[r²SCAN] RaTiTeO6 (space group P-31c): mean electron mass = 1.10 m_e
[r2SCAN+rVV10] C15H14N2O5W (space group No. 4): cohesive energy with spin-orbit coupling = 5.13 eV/atom
[r2SCAN+U+rVV10] Cs3Ag2NiCl9 (space group P-3m1): mean Bader basin volume (Cs) = 33.7 Å³, mean Bader basin volume (Ag) = 16.0 Å³, mean Bader basin volume (Ni) = 10.2 Å³, mean Bader basin volume (Cl) = 26.8 Å³
[r2SCAN+U] Na2AcPuO6 (space group No. 14): mean Bader charge (Na) = 0.88 e, mean Bader charge (Ac) = 2.33 e, mean Bader charge (Pu) = 2.76 e, mean Bader charge (O) = -1.14 e